Relaxed structures from a DFT study of the reaction O-H* + Si2Cl6 → O-Si(SiCl3)Cl2* + HCl (first ligand exchange; SiCl3 = trichlorosilyl) on Si0.5Ge0.5(100), with OH on each dimer's Si and H on its Ge, on alternate sides of the row

They can include metastable forms and reference structures, such as a clean host or a free molecule. Learned potentials proposed many of the starting structures, and made any amorphous part.

A slab (Ge28H24O4Si28), relaxed in r2SCAN+rVV10 with the first 32 atoms held:
84
Lattice="11.0667 0 0 0 11.0667 0 0 0 30" pbc="T T F"
H 3.598 0.842 6.015
H 9.121 0.841 6.005
H 4.704 1.916 6.021
H 10.257 1.954 6.036
H 0.807 3.582 6.037
H 6.372 3.599 6.017
H 1.93 4.685 6.029
H 7.483 4.721 6.046
H 9.133 6.326 6.044
H 3.584 6.371 6
H 4.724 7.489 6.036
H 10.237 7.505 6.044
H 0.831 9.102 6.049
H 6.342 9.119 6.042
H 1.928 10.234 6.017
H 7.467 10.225 6.018
Ge 2.767 0 6.959
Ge 8.3 0 6.959
Si 0 2.767 6.959
Ge 5.533 2.767 6.959
Ge 2.767 5.533 6.959
Si 8.3 5.533 6.959
Si 0 8.3 6.959
Si 5.533 8.3 6.959
Si 1.383 1.383 8.343
Ge 6.917 1.383 8.343
Si 4.15 4.15 8.343
Ge 9.683 4.15 8.343
Si 1.383 6.917 8.343
Si 6.917 6.917 8.343
Ge 4.15 9.683 8.343
Ge 9.683 9.683 8.343
Si 2.723 2.809 9.675
Si 0.047 5.517 9.702
Ge 5.538 5.529 9.721
Ge 2.755 8.275 9.742
Si 8.256 8.305 9.688
Si 5.546 11.052 9.714
Ge 0.002 0.042 9.761
Ge 8.334 2.738 9.786
Ge 4.115 1.389 10.989
Ge 9.662 6.904 10.99
Si 1.365 4.132 11.131
Si 6.936 4.158 11.064
Si 1.399 9.697 11.06
Si 9.718 1.395 11.225
Ge 4.167 6.915 11.216
Ge 6.904 9.672 11.165
Ge 5.531 2.779 12.377
Si 8.285 5.538 12.362
Ge 11.05 8.327 12.373
Si 2.772 11.052 12.361
Si 0.037 2.765 12.57
Ge 2.729 5.493 12.609
Si 5.54 8.305 12.63
Ge 8.339 11.063 12.631
Si 1.452 1.29 13.812
Si 6.986 6.842 13.834
Si 4.084 9.759 13.838
Ge 6.831 1.433 13.935
Ge 9.637 4.225 13.855
Ge 1.292 6.983 13.928
Si 9.764 9.613 13.919
Ge 4.212 4.083 13.958
Si 5.005 0.431 15.114
Ge 3.261 2.164 15.136
Si 6.044 5.093 15.12
Si 10.536 6.027 15.136
Ge 8.802 7.771 15.114
Ge 2.254 8.886 15.12
Si 0.486 10.608 15.078
Ge 7.766 3.332 15.156
H 2.826 2.493 16.579
H 8.17 2.986 16.602
O 5.574 5.543 16.646
H 8.371 8.127 16.55
H 2.65 8.54 16.567
O 5.376 10.94 16.633
O 0.009 11.054 16.604
O 10.886 5.488 16.665
H 0.58 0.607 17.066
H 6.128 6.189 17.094
H 5.914 0.449 17.183
H 0.346 6.071 17.219

A slab (Cl6Ge28H24O4Si30), relaxed in r2SCAN+rVV10 with the first 32 atoms held:
92
Lattice="11.0667 0 0 0 11.0667 0 0 0 30" pbc="T T F"
H 3.598 0.842 6.015
H 9.121 0.841 6.005
H 4.704 1.916 6.021
H 10.257 1.954 6.036
H 0.807 3.582 6.037
H 6.372 3.599 6.016
H 1.93 4.685 6.029
H 7.483 4.721 6.046
H 9.133 6.326 6.044
H 3.584 6.371 6
H 4.724 7.489 6.036
H 10.237 7.505 6.044
H 0.831 9.102 6.049
H 6.342 9.119 6.042
H 1.928 10.234 6.016
H 7.467 10.225 6.018
Ge 2.767 0 6.959
Ge 8.3 0 6.959
Si 0 2.767 6.959
Ge 5.533 2.767 6.959
Ge 2.767 5.533 6.959
Si 8.3 5.533 6.959
Si 0 8.3 6.959
Si 5.533 8.3 6.959
Si 1.383 1.383 8.343
Ge 6.917 1.383 8.343
Si 4.15 4.15 8.343
Ge 9.683 4.15 8.343
Si 1.383 6.917 8.343
Si 6.917 6.917 8.343
Ge 4.15 9.683 8.343
Ge 9.683 9.683 8.343
Si 2.726 2.81 9.675
Si 0.05 5.516 9.703
Ge 5.529 5.532 9.717
Ge 2.754 8.275 9.743
Si 8.258 8.307 9.687
Si 5.545 11.053 9.716
Ge 0.005 0.035 9.761
Ge 8.335 2.737 9.785
Ge 4.116 1.392 10.994
Ge 9.67 6.91 10.987
Si 1.372 4.136 11.133
Si 6.925 4.156 11.051
Si 1.399 9.691 11.068
Si 9.721 1.39 11.22
Ge 4.159 6.913 11.221
Ge 6.904 9.671 11.164
Si 8.263 5.551 12.33
Ge 5.537 2.78 12.385
Ge 11.065 8.31 12.393
Si 2.767 11.059 12.363
Si 0.044 2.76 12.559
Ge 2.73 5.49 12.63
Si 5.533 8.307 12.627
Ge 8.348 11.055 12.626
Si 1.458 1.3 13.826
Ge 9.63 4.24 13.789
Si 6.987 6.851 13.825
Si 4.082 9.765 13.83
Ge 6.844 1.424 13.934
Si 9.776 9.612 13.918
Ge 4.226 4.086 13.976
Ge 1.31 6.982 13.979
Si 5.014 0.425 15.113
Ge 3.276 2.162 15.147
Ge 7.788 3.336 15.127
Si 6.077 5.107 15.124
Si 10.504 6.03 15.106
Ge 8.786 7.784 15.114
Ge 2.269 8.905 15.145
Si 0.49 10.627 15.09
H 8.341 8.14 16.539
O 0.098 0.159 16.59
H 2.86 2.482 16.592
H 8.236 3.015 16.574
O 10.801 5.426 16.641
H 2.712 8.579 16.577
O 5.384 10.907 16.619
O 5.791 5.682 16.651
H 10.31 4.613 16.817
H 5.802 0.442 17.239
H 5.235 5.159 17.235
H 10.694 10.634 17.184
Cl 2.698 5.528 17.706
Cl 0.073 8.198 18.203
Cl 0.503 3.097 18.519
Si 1.288 4.907 19.048
Cl 8.805 5.895 18.991
Si 10.698 6.555 19.344
Cl 2.248 4.636 20.828
Cl 10.763 7.169 21.289

A slab (Cl6Ge28H24O4Si30), relaxed in r2SCAN+rVV10 with the first 32 atoms held:
92
Lattice="11.0667 0 0 0 11.0667 0 0 0 30" pbc="T T F"
H 3.598 0.842 6.015
H 9.121 0.841 6.005
H 4.704 1.916 6.021
H 10.257 1.954 6.036
H 0.807 3.582 6.037
H 6.372 3.599 6.016
H 1.93 4.685 6.029
H 7.483 4.721 6.046
H 9.133 6.326 6.044
H 3.584 6.371 6
H 4.724 7.489 6.036
H 10.237 7.505 6.044
H 0.831 9.102 6.049
H 6.342 9.119 6.042
H 1.928 10.234 6.016
H 7.467 10.225 6.018
Ge 2.767 0 6.959
Ge 8.3 0 6.959
Si 0 2.767 6.959
Ge 5.533 2.767 6.959
Ge 2.767 5.533 6.959
Si 8.3 5.533 6.959
Si 0 8.3 6.959
Si 5.533 8.3 6.959
Si 1.383 1.383 8.343
Ge 6.917 1.383 8.343
Si 4.15 4.15 8.343
Ge 9.683 4.15 8.343
Si 1.383 6.917 8.343
Si 6.917 6.917 8.343
Ge 4.15 9.683 8.343
Ge 9.683 9.683 8.343
Si 2.722 2.805 9.675
Si 0.046 5.513 9.703
Ge 5.543 5.527 9.722
Ge 2.759 8.276 9.741
Si 8.253 8.304 9.687
Si 5.544 11.05 9.717
Ge 11.066 0.05 9.757
Ge 8.335 2.74 9.789
Ge 4.112 1.386 10.994
Ge 9.654 6.897 10.988
Si 1.404 9.712 11.046
Si 1.36 4.122 11.13
Si 6.942 4.16 11.072
Si 9.718 1.399 11.229
Ge 4.173 6.915 11.213
Ge 6.903 9.668 11.167
Ge 11.045 8.344 12.334
Ge 5.536 2.773 12.374
Si 8.285 5.539 12.385
Si 2.765 11.057 12.373
Si 0.034 2.762 12.589
Ge 2.735 5.483 12.589
Si 5.541 8.302 12.639
Ge 8.338 11.061 12.627
Si 1.451 1.292 13.843
Si 4.08 9.755 13.841
Ge 6.828 1.424 13.937
Ge 4.216 4.082 13.948
Ge 9.64 4.226 13.888
Si 6.988 6.847 13.862
Ge 1.294 6.996 13.859
Si 9.777 9.612 13.897
Si 4.999 0.427 15.119
Ge 3.269 2.171 15.146
Si 6.044 5.093 15.13
Si 10.561 6.071 15.106
Ge 8.807 7.792 15.122
Ge 2.253 8.86 15.11
Si 0.498 10.591 15.084
Ge 7.757 3.319 15.168
H 8.397 8.199 16.543
O 0.124 0.045 16.616
H 2.865 2.516 16.59
H 8.147 2.959 16.614
O 0.057 5.691 16.635
H 2.637 8.478 16.551
O 5.355 10.928 16.635
O 5.662 5.638 16.651
H 0.975 5.961 16.759
H 5.838 0.446 17.224
H 5.149 5.047 17.21
H 10.78 10.467 17.199
Cl 0.151 2.851 18.197
Cl 8.468 5.678 18.381
Cl 2.493 5.24 18.511
Cl 10.91 7.966 18.82
Si 0.739 4.461 19.275
Si 10.161 6.148 19.4
Cl 1.178 3.839 21.165
Cl 9.643 6.345 21.365

A slab (Cl6Ge28H24O4Si30), relaxed in r2SCAN+rVV10 with the first 32 atoms held:
92
Lattice="11.0667 0 0 0 11.0667 0 0 0 30" pbc="T T F"
H 3.598 0.842 6.015
H 9.121 0.841 6.005
H 4.704 1.916 6.021
H 10.257 1.954 6.036
H 0.807 3.582 6.037
H 6.372 3.599 6.016
H 1.93 4.685 6.029
H 7.483 4.721 6.046
H 9.133 6.326 6.044
H 3.584 6.371 6
H 4.724 7.489 6.036
H 10.237 7.505 6.044
H 0.831 9.102 6.049
H 6.342 9.119 6.042
H 1.928 10.234 6.016
H 7.467 10.225 6.018
Ge 2.767 0 6.959
Ge 8.3 0 6.959
Si 0 2.767 6.959
Ge 5.533 2.767 6.959
Ge 2.767 5.533 6.959
Si 8.3 5.533 6.959
Si 0 8.3 6.959
Si 5.533 8.3 6.959
Si 1.383 1.383 8.343
Ge 6.917 1.383 8.343
Si 4.15 4.15 8.343
Ge 9.683 4.15 8.343
Si 1.383 6.917 8.343
Si 6.917 6.917 8.343
Ge 4.15 9.683 8.343
Ge 9.683 9.683 8.343
Si 2.723 2.811 9.675
Si 0.05 5.514 9.705
Ge 5.534 5.529 9.722
Ge 2.753 8.275 9.739
Si 8.26 8.303 9.687
Si 5.545 11.053 9.716
Ge 0.002 0.041 9.761
Ge 8.333 2.741 9.784
Ge 4.113 1.394 10.992
Ge 9.665 6.901 10.991
Si 1.369 4.131 11.137
Si 6.934 4.158 11.063
Si 1.399 9.694 11.06
Si 9.724 1.405 11.219
Ge 4.152 6.907 11.216
Ge 6.907 9.668 11.158
Ge 5.532 2.783 12.383
Si 8.281 5.537 12.36
Ge 11.061 8.314 12.378
Si 2.764 11.06 12.359
Ge 8.344 0.004 12.61
Si 0.044 2.766 12.578
Ge 2.727 5.484 12.634
Si 5.533 8.298 12.61
Si 1.451 1.288 13.834
Si 6.962 6.835 13.824
Si 4.091 9.761 13.809
Ge 6.842 1.428 13.927
Ge 9.651 4.237 13.856
Si 9.772 9.63 13.891
Ge 4.227 4.083 13.988
Ge 1.293 6.976 13.968
Si 5.021 0.413 15.099
Ge 3.283 2.142 15.14
Ge 7.799 3.312 15.148
Si 6.098 5.066 15.148
Si 10.467 6.096 15.135
Ge 8.75 7.823 15.068
Ge 2.281 8.892 15.108
Si 0.497 10.58 15.08
H 8.365 8.147 16.523
H 2.877 2.428 16.596
H 8.184 2.974 16.599
H 2.709 8.593 16.552
O 0.006 10.937 16.625
O 5.38 10.904 16.613
O 5.899 5.449 16.745
O 10.664 5.758 16.766
H 5.065 5.844 17.017
Cl 2.641 5.483 17.065
H 0.679 0.185 17.236
H 5.913 0.401 17.18
H 9.91 6.056 17.289
Cl 0.027 2.758 17.879
Si 1.687 5.859 18.839
Cl 0.901 7.736 18.895
Si 0.069 4.212 19.298
Cl 9.276 5.044 19.495
Cl 3.132 5.762 20.278
Cl 0.529 3.337 21.08

A slab (Cl6Ge28H24O4Si30), relaxed in r2SCAN+rVV10 with the first 32 atoms held:
92
Lattice="11.0667 0 0 0 11.0667 0 0 0 30" pbc="T T F"
H 3.598 0.842 6.015
H 9.121 0.841 6.006
H 4.704 1.916 6.021
H 10.257 1.954 6.036
H 0.807 3.582 6.037
H 6.372 3.599 6.017
H 1.93 4.685 6.029
H 7.483 4.721 6.046
H 9.133 6.326 6.044
H 3.584 6.371 6
H 4.724 7.488 6.036
H 10.237 7.505 6.044
H 0.831 9.102 6.049
H 6.342 9.119 6.042
H 1.928 10.234 6.017
H 7.467 10.225 6.018
Ge 2.767 0 6.959
Ge 8.3 0 6.959
Si 0 2.767 6.959
Ge 5.533 2.767 6.959
Ge 2.767 5.533 6.959
Si 8.3 5.533 6.959
Si 0 8.3 6.959
Si 5.533 8.3 6.959
Si 1.383 1.383 8.343
Ge 6.917 1.383 8.343
Si 4.15 4.15 8.343
Ge 9.683 4.15 8.343
Si 1.383 6.917 8.343
Si 6.917 6.917 8.343
Ge 4.15 9.683 8.343
Ge 9.683 9.683 8.343
Si 2.722 2.806 9.675
Si 0.047 5.514 9.703
Ge 5.543 5.527 9.72
Ge 2.758 8.275 9.741
Si 8.254 8.304 9.688
Si 5.546 11.051 9.716
Ge -0.001 0.048 9.757
Ge 8.335 2.739 9.789
Ge 4.113 1.387 10.992
Ge 9.656 6.899 10.988
Si 1.403 9.709 11.047
Si 1.361 4.124 11.131
Si 6.94 4.159 11.07
Si 9.719 1.397 11.229
Ge 4.173 6.914 11.213
Ge 6.906 9.671 11.167
Ge 11.042 8.347 12.342
Ge 5.53 2.778 12.376
Si 8.288 5.534 12.377
Si 2.769 11.053 12.367
Si 0.036 2.761 12.585
Ge 2.734 5.484 12.593
Si 5.544 8.302 12.633
Ge 8.339 11.065 12.632
Si 1.45 1.282 13.831
Si 6.988 6.84 13.847
Si 4.085 9.753 13.836
Ge 6.828 1.433 13.933
Ge 9.636 4.22 13.883
Ge 1.292 6.996 13.864
Si 9.768 9.61 13.911
Ge 4.208 4.079 13.958
Si 5.006 0.425 15.114
Ge 3.264 2.16 15.143
Si 6.03 5.097 15.13
Si 10.559 6.06 15.103
Ge 8.802 7.78 15.122
Ge 2.259 8.863 15.108
Si 0.491 10.582 15.087
Ge 7.753 3.327 15.169
H 8.376 8.169 16.544
H 2.646 8.479 16.548
H 2.843 2.488 16.587
H 8.149 2.949 16.607
O 5.518 5.55 16.642
O 0.044 5.655 16.63
O 5.374 10.925 16.629
O 0.01 10.982 16.623
H 0.954 5.941 16.776
H 6.066 6.182 17.117
H 0.634 0.414 17.159
H 5.886 0.438 17.2
Cl 11.033 2.822 18.17
Cl 8.431 5.553 18.398
Cl 2.451 5.063 18.504
Cl 10.801 7.921 18.796
Si 0.673 4.39 19.267
Si 10.124 6.103 19.407
Cl 1.062 3.7 21.144
Cl 9.597 6.288 21.37

A slab (Cl5Ge28H23O4Si30), relaxed in r2SCAN+rVV10 with the first 32 atoms held:
90
Lattice="11.0667 0 0 0 11.0667 0 0 0 30" pbc="T T F"
H 3.598 0.842 6.015
H 9.121 0.841 6.005
H 4.704 1.916 6.021
H 10.257 1.954 6.036
H 0.807 3.582 6.037
H 6.372 3.599 6.016
H 1.93 4.685 6.029
H 7.483 4.721 6.046
H 9.133 6.326 6.044
H 3.584 6.371 6
H 4.724 7.489 6.036
H 10.237 7.505 6.044
H 0.831 9.102 6.049
H 6.342 9.119 6.042
H 1.928 10.234 6.016
H 7.467 10.225 6.018
Ge 2.767 0 6.959
Ge 8.3 0 6.959
Si 0 2.767 6.959
Ge 5.533 2.767 6.959
Ge 2.767 5.533 6.959
Si 8.3 5.533 6.959
Si 0 8.3 6.959
Si 5.533 8.3 6.959
Si 1.383 1.383 8.343
Ge 6.917 1.383 8.343
Si 4.15 4.15 8.343
Ge 9.683 4.15 8.343
Si 1.383 6.917 8.343
Si 6.917 6.917 8.343
Ge 4.15 9.683 8.343
Ge 9.683 9.683 8.343
Si 2.725 2.809 9.674
Si 0.048 5.517 9.703
Ge 5.534 5.53 9.719
Ge 2.756 8.275 9.742
Si 8.257 8.306 9.688
Si 5.547 11.051 9.716
Ge 0.002 0.039 9.759
Ge 8.333 2.738 9.787
Ge 4.116 1.39 10.991
Ge 9.663 6.906 10.99
Si 1.369 4.134 11.13
Si 6.929 4.157 11.059
Si 1.399 9.697 11.06
Si 9.718 1.39 11.222
Ge 4.167 6.916 11.219
Ge 6.905 9.669 11.167
Ge 5.532 2.779 12.381
Si 8.271 5.543 12.351
Ge 11.056 8.325 12.377
Si 2.772 11.055 12.361
Si 0.042 2.759 12.56
Ge 2.733 5.491 12.615
Si 5.539 8.305 12.635
Ge 8.342 11.058 12.633
Si 1.455 1.292 13.815
Ge 9.63 4.218 13.819
Si 6.982 6.839 13.843
Si 4.08 9.76 13.836
Ge 6.833 1.427 13.935
Ge 1.309 6.991 13.937
Si 9.776 9.614 13.922
Ge 4.217 4.084 13.969
Si 5.005 0.427 15.119
Ge 3.263 2.166 15.144
Ge 7.78 3.324 15.146
Si 6.056 5.083 15.134
Si 10.518 6.037 15.08
Ge 8.794 7.781 15.116
Ge 2.262 8.893 15.14
Si 0.49 10.617 15.092
O 0.007 0.023 16.607
H 2.823 2.499 16.584
H 8.208 2.976 16.586
O 10.911 5.527 16.612
H 8.393 8.123 16.56
H 2.688 8.543 16.57
O 5.373 10.921 16.629
O 5.593 5.511 16.667
H 0.487 0.754 17.008
H 5.877 0.431 17.209
H 6.259 5.944 17.212
Si 10.668 5.174 18.151
Cl 11.048 3.192 18.491
Cl 8.722 5.545 18.693
Cl 2.934 6.158 18.682
Cl 0.53 8.455 18.912
Si 1.049 6.532 19.352
Cl 0.949 6.232 21.361

A slab (Cl5Ge28H23O4Si30), relaxed in r2SCAN+rVV10 with the first 32 atoms held:
90
Lattice="11.0667 0 0 0 11.0667 0 0 0 30" pbc="T T F"
H 3.598 0.842 6.015
H 9.121 0.841 6.005
H 4.704 1.916 6.021
H 10.257 1.954 6.036
H 0.807 3.582 6.037
H 6.372 3.599 6.016
H 1.93 4.685 6.029
H 7.483 4.721 6.046
H 9.133 6.326 6.044
H 3.584 6.371 6
H 4.724 7.489 6.036
H 10.237 7.505 6.044
H 0.831 9.102 6.049
H 6.342 9.119 6.042
H 1.928 10.234 6.016
H 7.467 10.225 6.018
Ge 2.767 0 6.959
Ge 8.3 0 6.959
Si 0 2.767 6.959
Ge 5.533 2.767 6.959
Ge 2.767 5.533 6.959
Si 8.3 5.533 6.959
Si 0 8.3 6.959
Si 5.533 8.3 6.959
Si 1.383 1.383 8.343
Ge 6.917 1.383 8.343
Si 4.15 4.15 8.343
Ge 9.683 4.15 8.343
Si 1.383 6.917 8.343
Si 6.917 6.917 8.343
Ge 4.15 9.683 8.343
Ge 9.683 9.683 8.343
Si 2.723 2.809 9.674
Si 0.047 5.517 9.704
Ge 5.536 5.53 9.718
Ge 2.756 8.275 9.742
Si 8.257 8.306 9.688
Si 5.547 11.051 9.716
Ge 0.001 0.041 9.758
Ge 8.334 2.738 9.788
Ge 4.116 1.39 10.989
Ge 9.661 6.905 10.992
Si 1.365 4.131 11.131
Si 6.931 4.158 11.061
Si 1.4 9.7 11.057
Si 9.718 1.391 11.224
Ge 4.168 6.915 11.217
Ge 6.907 9.67 11.168
Ge 5.532 2.779 12.378
Si 8.27 5.545 12.358
Ge 11.054 8.33 12.371
Si 2.77 11.057 12.358
Si 0.038 2.758 12.567
Ge 2.735 5.487 12.608
Si 5.543 8.303 12.635
Ge 8.343 11.059 12.637
Si 1.455 1.29 13.819
Ge 9.627 4.221 13.832
Si 4.083 9.762 13.829
Ge 6.831 1.431 13.937
Si 6.984 6.842 13.854
Ge 1.307 6.99 13.921
Si 9.774 9.609 13.925
Ge 4.222 4.088 13.965
Si 5.002 0.429 15.117
Ge 3.264 2.17 15.14
Si 6.069 5.079 15.149
Si 10.532 6.038 15.087
Ge 8.799 7.779 15.131
Ge 2.265 8.888 15.127
Si 0.489 10.609 15.092
Ge 7.778 3.32 15.162
O 0.006 0.005 16.609
H 2.832 2.502 16.582
H 8.205 2.965 16.597
O 10.983 5.534 16.604
H 8.399 8.135 16.568
H 2.701 8.522 16.554
O 5.363 10.913 16.626
O 5.757 5.46 16.731
H 5.201 6.225 16.902
H 0.576 0.629 17.069
H 5.851 0.424 17.218
Si 10.697 5.171 18.138
Cl 0.081 3.204 18.482
Cl 8.743 5.494 18.618
Cl 2.955 6.168 18.879
Cl 0.545 8.474 18.86
Si 1.011 6.559 19.385
Cl 0.788 6.321 21.391

A slab (Cl5Ge28H23O4Si30), relaxed in r2SCAN+rVV10 with the first 32 atoms held:
90
Lattice="11.0667 0 0 0 11.0667 0 0 0 30" pbc="T T F"
H 3.598 0.842 6.015
H 9.121 0.841 6.005
H 4.704 1.916 6.021
H 10.257 1.954 6.036
H 0.807 3.582 6.037
H 6.372 3.599 6.016
H 1.93 4.685 6.029
H 7.483 4.721 6.046
H 9.133 6.326 6.044
H 3.584 6.371 6
H 4.724 7.489 6.036
H 10.237 7.505 6.044
H 0.831 9.102 6.049
H 6.342 9.119 6.042
H 1.928 10.234 6.016
H 7.467 10.225 6.018
Ge 2.767 0 6.959
Ge 8.3 0 6.959
Si 0 2.767 6.959
Ge 5.533 2.767 6.959
Ge 2.767 5.533 6.959
Si 8.3 5.533 6.959
Si 0 8.3 6.959
Si 5.533 8.3 6.959
Si 1.383 1.383 8.343
Ge 6.917 1.383 8.343
Si 4.15 4.15 8.343
Ge 9.683 4.15 8.343
Si 1.383 6.917 8.343
Si 6.917 6.917 8.343
Ge 4.15 9.683 8.343
Ge 9.683 9.683 8.343
Si 2.725 2.809 9.675
Si 0.049 5.519 9.703
Ge 5.533 5.53 9.718
Ge 2.755 8.274 9.743
Si 8.257 8.307 9.689
Si 5.547 11.053 9.716
Ge 0.003 0.037 9.759
Ge 8.333 2.736 9.786
Ge 4.118 1.392 10.993
Ge 9.667 6.91 10.991
Si 1.371 4.137 11.131
Si 6.926 4.155 11.056
Si 1.398 9.694 11.063
Si 9.718 1.388 11.22
Ge 4.165 6.914 11.219
Ge 6.904 9.672 11.167
Si 8.272 5.542 12.339
Ge 5.531 2.783 12.388
Ge 11.056 8.325 12.39
Si 2.774 11.052 12.357
Si 0.043 2.759 12.553
Ge 2.734 5.493 12.624
Si 5.536 8.306 12.631
Ge 8.341 11.059 12.636
Si 1.457 1.293 13.804
Ge 9.628 4.217 13.806
Si 6.984 6.839 13.826
Si 4.079 9.76 13.838
Ge 6.836 1.432 13.941
Si 9.772 9.618 13.933
Ge 4.217 4.086 13.981
Ge 1.312 6.991 13.955
Si 5.007 0.425 15.116
Ge 3.264 2.158 15.141
Ge 7.784 3.332 15.149
Si 6.064 5.093 15.13
Si 10.51 6.028 15.078
Ge 8.791 7.773 15.112
Ge 2.258 8.905 15.149
Si 0.489 10.631 15.092
O 0.02 0.063 16.603
H 2.819 2.465 16.583
H 8.218 3 16.589
O 10.793 5.484 16.619
H 8.372 8.088 16.559
H 2.678 8.567 16.585
O 5.369 10.92 16.629
O 5.631 5.547 16.665
H 0.51 0.796 16.99
H 6.229 6.14 17.129
H 5.847 0.441 17.22
Cl 2.567 5.488 17.611
Si 0.578 5.219 17.948
Cl 0.257 3.295 18.577
Cl 11.029 8.591 18.67
Si 10.842 6.741 19.508
Cl 8.858 6.354 19.816
Cl 0.757 6.681 21.287

A slab (Cl5Ge28H23O4Si30), relaxed in r2SCAN+rVV10 with the first 32 atoms held:
90
Lattice="11.0667 0 0 0 11.0667 0 0 0 30" pbc="T T F"
H 3.598 0.842 6.015
H 9.121 0.841 6.006
H 4.704 1.916 6.021
H 10.257 1.954 6.036
H 0.807 3.582 6.037
H 6.372 3.599 6.017
H 1.93 4.685 6.029
H 7.483 4.721 6.046
H 9.133 6.326 6.044
H 3.584 6.371 6
H 4.724 7.488 6.036
H 10.237 7.505 6.044
H 0.831 9.102 6.049
H 6.342 9.119 6.042
H 1.928 10.234 6.017
H 7.467 10.225 6.018
Ge 2.767 0 6.959
Ge 8.3 0 6.959
Si 0 2.767 6.959
Ge 5.533 2.767 6.959
Ge 2.767 5.533 6.959
Si 8.3 5.533 6.959
Si 0 8.3 6.959
Si 5.533 8.3 6.959
Si 1.383 1.383 8.343
Ge 6.917 1.383 8.343
Si 4.15 4.15 8.343
Ge 9.683 4.15 8.343
Si 1.383 6.917 8.343
Si 6.917 6.917 8.343
Ge 4.15 9.683 8.343
Ge 9.683 9.683 8.343
Si 2.725 2.808 9.675
Si 0.049 5.517 9.704
Ge 5.535 5.53 9.719
Ge 2.755 8.274 9.741
Si 8.257 8.306 9.689
Si 5.547 11.052 9.717
Ge 0.002 0.04 9.759
Ge 8.333 2.737 9.786
Ge 4.117 1.391 10.993
Ge 9.664 6.907 10.991
Si 1.37 4.133 11.131
Si 6.929 4.156 11.059
Si 1.4 9.697 11.058
Si 9.718 1.393 11.221
Ge 4.164 6.914 11.217
Ge 6.905 9.67 11.167
Si 8.275 5.539 12.349
Ge 5.53 2.782 12.386
Ge 11.055 8.329 12.378
Si 2.773 11.051 12.359
Si 0.043 2.759 12.562
Ge 2.733 5.491 12.619
Si 5.535 8.304 12.63
Ge 8.341 11.063 12.631
Si 1.455 1.286 13.811
Ge 9.633 4.219 13.826
Si 6.976 6.835 13.83
Si 4.08 9.757 13.837
Ge 6.834 1.429 13.937
Ge 1.307 6.993 13.937
Si 9.774 9.622 13.922
Ge 4.216 4.086 13.979
Si 5.006 0.425 15.115
Ge 3.262 2.158 15.14
Si 6.062 5.084 15.137
Si 10.509 6.051 15.078
Ge 8.78 7.788 15.098
Ge 2.262 8.89 15.143
Si 0.493 10.614 15.096
Ge 7.783 3.324 15.151
H 8.368 8.115 16.543
O 0.019 0.023 16.611
H 2.819 2.467 16.581
H 8.21 2.979 16.591
O 10.861 5.552 16.63
H 2.681 8.532 16.576
O 5.369 10.922 16.628
O 5.62 5.52 16.674
H 0.563 0.689 17.044
H 5.846 0.444 17.219
H 6.291 5.959 17.208
Si 10.69 5.921 18.183
Cl 2.982 4.913 18.521
Cl 0.015 7.895 18.511
Cl 8.773 5.525 18.802
Cl 0.619 2.619 19.052
Si 1.143 4.584 19.321
Cl 1.164 4.98 21.315

A slab (Cl5Ge28H23O4Si30), relaxed in r2SCAN+rVV10 with the first 32 atoms held:
90
Lattice="11.0667 0 0 0 11.0667 0 0 0 30" pbc="T T F"
H 3.598 0.842 6.015
H 9.121 0.841 6.005
H 4.704 1.916 6.021
H 10.257 1.954 6.036
H 0.807 3.582 6.037
H 6.372 3.599 6.016
H 1.93 4.685 6.029
H 7.483 4.721 6.046
H 9.133 6.326 6.044
H 3.584 6.371 6
H 4.724 7.489 6.036
H 10.237 7.505 6.044
H 0.831 9.102 6.049
H 6.342 9.119 6.042
H 1.928 10.234 6.016
H 7.467 10.225 6.018
Ge 2.767 0 6.959
Ge 8.3 0 6.959
Si 0 2.767 6.959
Ge 5.533 2.767 6.959
Ge 2.767 5.533 6.959
Si 8.3 5.533 6.959
Si 0 8.3 6.959
Si 5.533 8.3 6.959
Si 1.383 1.383 8.343
Ge 6.917 1.383 8.343
Si 4.15 4.15 8.343
Ge 9.683 4.15 8.343
Si 1.383 6.917 8.343
Si 6.917 6.917 8.343
Ge 4.15 9.683 8.343
Ge 9.683 9.683 8.343
Si 2.724 2.809 9.674
Si 0.048 5.517 9.704
Ge 5.534 5.53 9.719
Ge 2.756 8.275 9.742
Si 8.257 8.306 9.688
Si 5.546 11.052 9.716
Ge 0.002 0.039 9.759
Ge 8.334 2.737 9.786
Ge 4.116 1.39 10.991
Ge 9.663 6.907 10.99
Si 1.369 4.133 11.131
Si 6.93 4.157 11.059
Si 1.4 9.697 11.061
Si 9.718 1.39 11.222
Ge 4.166 6.915 11.219
Ge 6.904 9.67 11.166
Ge 5.532 2.779 12.38
Si 8.273 5.543 12.351
Ge 11.056 8.325 12.377
Si 2.771 11.055 12.362
Si 0.042 2.758 12.562
Ge 2.733 5.491 12.615
Si 5.539 8.305 12.634
Ge 8.341 11.059 12.633
Si 1.454 1.291 13.818
Ge 9.63 4.219 13.822
Si 6.981 6.837 13.84
Si 4.081 9.761 13.836
Ge 6.832 1.428 13.936
Ge 1.308 6.991 13.939
Si 9.774 9.613 13.921
Ge 4.217 4.085 13.968
Si 5.004 0.428 15.119
Ge 3.263 2.167 15.145
Ge 7.778 3.327 15.148
Si 6.054 5.084 15.135
Si 10.519 6.036 15.085
Ge 8.792 7.78 15.115
Ge 2.264 8.893 15.14
Si 0.489 10.613 15.094
O -0.001 0.015 16.608
H 2.828 2.5 16.585
H 8.208 2.976 16.585
O 10.917 5.523 16.615
H 8.376 8.131 16.552
H 2.695 8.541 16.568
O 5.369 10.925 16.631
O 5.591 5.517 16.667
H 0.521 0.698 17.04
H 5.853 0.444 17.219
H 6.269 5.92 17.219
Si 10.658 5.199 18.159
Cl 0 3.232 18.547
Cl 8.7 5.554 18.67
Cl 2.9 6.221 18.757
Cl 0.474 8.507 18.839
Si 0.994 6.604 19.361
Cl 0.837 6.366 21.375
